| Formula | Symmetry | System | Method | Result |
|---|---|---|---|---|
| m-zirconia | - | Nb–Y complex (Nb_Zr–Y_Zr), charge 0, atom: Y with 7 O at 2.16 to 2.33 Å, part of the defect | r²SCAN | net Bader charge on Y in the ground state 2.23 e |
| titanium silicon carbide | P63/mmc | Y on the Ti site, lowest-energy inequivalent site | r²SCAN | net Bader charge of yttrium 1.64 e; atomic magnetic moment of yttrium 0 μ_B; relaxation volume 12.4 Å^3; shortest yttrium-carbon distance 2.36 Å; shortest yttrium-silicon distance 2.85 Å |
| ordered Hf0.5Zr0.5O2 | Pc | Ta–Y complex (Ta_Hf–Y_Zr), polar orthorhombic phase, Hf and Zr in alternate (001) planes, charge 0, atom: Y with 8 O at 2.19 to 3.05 Å, part of the defect | r²SCAN | net Bader charge on Y in the ground state 2.25 e |